Crystal; Space group; Method; Remark; Alloy formation enthalpy from the Cm parent compounds InGa2N3 and InSc2N3 [meV/atom]
In2ScGa3N6; Cm; MACE-MPA-0 (machine-learned potential); doubtful: the cell and its end members may not have kept one structure; 35.06
GaInN3Sc; Cm; rSCAN; doubtful: it includes the strain energy of another functional's geometry; 58.02